DFT results

We ran rev-vdW-DF2 on CH3CH(CH3)NCHCH3 adsorbed on the Al/Cu-terminated (001) surface of η2-CuAl, indexed with b < c < a and found that its shortest C-Al distance (adsorbate C, surface Al) is 2.08 angstrom, its shortest N-Al distance (adsorbate N, surface Al) is 2.01 angstrom, its C–C bond distance in the adsorbate is 1.53 angstrom and its intramolecular C–N bond length of the adsorbed species is 1.51 angstrom. When CH3C(CH3)NCHCH/Ni2Al3(10-11) (Al-terminated) is calculated with rev-vdW-DF2, the shortest C-Al distance (adsorbate C, surface Al) is 2.08 angstrom, the shortest N-Al distance (adsorbate N, surface Al) is 1.89 angstrom, the longest intra-adsorbate C-C bond length is 1.53 angstrom and the d_max(C-N) within the adsorbate is 1.50 angstrom.